[r2SCAN on r2SCAN+rVV10 geometries] borophosphosilicate glass (BPSG) with 3 B and 2 P atoms per 14 Si atoms (Si28B6P4O75 cell), one Xe atom (remark: not checked against measurements; the glass is a bond-switching model; in some cells a lower path may be missing, or counted from a lower form of the glass): barrier to permeation (highest point of the easiest path through the glass, relative to the free gas, median over 5 cells) = 2.84 eV, barrier to diffusion (highest point of the easiest path through the glass, relative to the lowest site, median over 5 cells) = 2.47 eV
[rev-vdW-DF2 on r2SCAN+rVV10 geometries] compacted SiO2 glass, one He atom, at the migration bottleneck of one glass model, inside a ring with 8 Si and 8 O members, centred 1.96 Å from the nearest atom before gas insertion, tightest contact 2.23 Å from guest He to host O (remark: not checked against measurements; the glass is a bond-switching model): barrier to permeation (highest point of the easiest path through the glass, relative to the free gas) = 0.36 eV, barrier to diffusion (highest point of the easiest path through the glass, relative to the lowest site) = 0.42 eV
[r2SCAN+rVV10] H-containing amorphous SiBCN (8 at.% H, simulated as Si28B24N54C8H10), one He atom, at the bottleneck window of one cell, a ring made up of 3 Si, 4 B, 1 C and 6 N, centered 1.46 Å from the nearest atom of the guest-free glass, shortest contact r(He···H) = 1.74 Å (remark: not checked against measurements; the glass is a bond-switching model): barrier to permeation (highest point of the easiest path through the glass, relative to the free gas) = 0.45 eV, barrier to diffusion (highest point of the easiest path through the glass, relative to the lowest site) = 0.49 eV, zero-point correction to the barrier to permeation = 0.05 eV
[r2SCAN on r2SCAN+rVV10 geometries] porous organosilicate glass (SiCOH) with a CH3:Si ratio of 2:3 (Si27C18O45H54 model), one triplet O2 molecule (remark: not checked against measurements; the glass is a bond-switching model; the search can miss sites where the gas takes an electron or reacts; in some cells the top is approximate, as no saddle converged, or a lower path may be missing): barrier to permeation (highest point of the easiest path through the glass, relative to the free gas, median over 5 cells) = -0.04 eV, barrier to diffusion (highest point of the easiest path through the glass, relative to the lowest site, median over 5 cells) = 0.03 eV